ScSrBaSbO6 in No. 8 was studied in PBEsol (remark: doubtful: the cell and its end members may not have kept one structure), where its mixing energy relative to Sr2ScSbO6 and Ba2ScSbO6 in the C2/m structure equals 10.75 meV atom⁻¹.